Computed values

Within DD-PBE0 on HSE06 geometries, a Sc dopant on a Zr site in m-zirconia (charge +1, spin 1, about C1 symmetry, nucleus: O with 3 Zr at 2.04 to 2.23 Å, 2.65 Å from the atom with the most spin) (remark: a lower, rearranged state exists) is found to have a ¹⁷O isotropic hyperfine coupling constant of -6.89 MHz, a ¹⁷O anisotropic HFCC A_aniso (A∥ = A_iso + 2A_aniso) of -6.60 MHz, an oxygen-17 quadrupole coupling constant (QCC) of -1.67 MHz and a Voronoi atomic spin population ρ of 0.080 electrons.

a V_O–N complex near the interface of SiO2 with Si(001), model 3 (0.4 Å into the amorphous SiO2 from interface 1) was studied in HISS (remark: one site in one model; one charge is only metastable; the defect moves or rebonds away from this site; its rebonding leaves an atom further out short of a bond; the same calculation in HSE06 missed its lab check), where its Fermi energy relative to the Si VBM at which charge states 0 and -1 are equally stable equals 1.75 eV.

Within DD-r²SCAN + one-dimensional multiphonon theory with HSE06 coupling, an In-on-P antisite in zincblende indium phosphide (net spin 0 μB at charge +4 and 1 μB at charge +3) (remark: one charge is never the lowest (negative U); the carrier changes its orbital on the way; one vibration describes it poorly; from an extrapolated curve; other routes probably dominate; such values missed their lab check badly, and real capture can be far faster) is found to have a direct nonradiative multiphonon electron capture cross section at T = 300 K, initial charge state +4 of 6.2e-22 cm².

Within r²SCAN+rVV10, a free-standing (110) film of 2 cation layers cut from α-PbO2-type (Pbcn) SnO2 (indexed on a 4.7 × 5.7 × 5.2 Å cell, bare) (remark: not checked against measurements) is found to have an average bond length d_avg in cation layer 1 from the surface (mean of both sides of the slab) of 2.041 Å.

A (10-10)-oriented surface of HfB2 (hafnium diboride) (No. 191) (AlB2-type structure, 16.3 Å slab, with a stepped cut in a cell of 4.69 × 4.69 Å at 96°, on one of the slab's two faces, for the outermost B atom) was studied in r2SCAN meta-GGA (remark: r2SCAN probably overstates the clean faces' magnetism), where its Bader charge (lower of 2 distinct values) equals -1.29 e, its Bader partial charge QB (max. of 2 distinct values) equals -0.64 e, its shortest B-B distance, lower of its 2 distinct values equals 1.586 Å and its shortest boron–boron separation, upper of 2 distinct values equals 1.724 Å.

The band of the Si-O stretch of O bonded to three La and Si (mixed with the symmetric La-O stretch of O bonded to three La and Si; one mode per cell) at the reacting site after the step O-H* + SiMe3(NMe2) → O-SiMe3* + HNMe2 on hydroxylated hexagonal La2O3(0001), with 10.0 OH per nm² (1.2 nm² cell) was studied in r²SCAN+rVV10 (remark: one of several forms of this termination; the product may have lower forms), where its average bond length for the stretching mode equals 1.623 Å, its Cartesian harmonic force constant k coupling the two atoms along their bond equals 27.1 eV/Å² and its participation of the named motion in the band equals 75 %.

gaseous Co(iPr-amd) (name: (N,N'-diisopropylacetamidinato)cobalt) was studied in binary-encounter-Bethe (BEB) theory on Hartree-Fock orbitals with an ωB97M-V threshold (remark: not checked against measurements; Hartree-Fock's electronic state differs from DFT's, so it's rougher), where its total electron impact ionisation cross-section at 8 eV equals 0.809 Å², its total electron impact ionisation cross-section at 10 eV equals 1.73 Å², its total electron impact ionisation cross-section at 12 eV equals 2.63 Å² and its total electron impact ionisation cross-section at 15 eV equals 4.78 Å².

Within DFT (PBEsol), the band of the antisymmetric N-C stretch of CH2 bonded to C and N (mixed with the rock of CH3 bonded to C; 3 modes per cell) at the reacting site after the step O-H* + Hf(NEt2)4 → O-Hf(NEt2)3* + HNEt2 on α-cristobalite SiO2(101) with 4.9 single silanols per nm² (1.6 nm² cell) (remark: the product may have lower forms) is found to have an average bond length for the stretching mode of 1.459 Å.